Simulation summary

When hexagonal ZrReSi (space group P-62m) is calculated with r2SCAN, the formation energy is -0.84 eV/atom.
When monoclinic LuGaAl2O6 (space group C2/m) is calculated with PBE+D3(BJ), the formation energy is -2.82 eV/atom.
We ran PET-OMat-S (machine-learned potential) on a sheet of ZrPtSe4 and found that its formation energy is -0.79 eV/atom.
We ran PBE+D4 on orthorhombic AgCd2AlTe4 (space group Amm2) (remark: doubtful: it includes the strain energy of another functional's geometry) and found that its formation energy is -0.28 eV/atom.